Computed values

| Crystal | Symmetry | System | Functional | Remark | Result |
|---|---|---|---|---|---|
| ZnInGaO4 | R3m, no. 160 | Er incorporated on the In sublattice, ordered structure, neutral charge state | GGA-PBEsol | its small supercell probably lowers the symmetry | Er–O interatomic distance (3 closest O neighbours) 2.22 angstrom; harmonic erbium–oxygen stretch constant for the 3 closest oxygen atoms 4.7 eV/Å²; Er–O distance (4th to 6th nearest O atoms) 2.27 angstrom; Er–O stretching force constant for the 4th to 6th nearest O atoms 2.9 eV/Å² |
| wurtzite ZnO | P63mc | Er on Zn's site, charge +1 | GGA-PBEsol | - | Er–O interatomic distance (3 closest O neighbours) 2.10 angstrom; harmonic erbium–oxygen stretch constant for the 3 closest oxygen atoms 11.5 eV/Å²; interatomic distance r(Er–O) to the 4th closest O atom 2.12 angstrom; bond-stretching force constant k between Er and its 4th closest O atom 10.0 eV/Å² |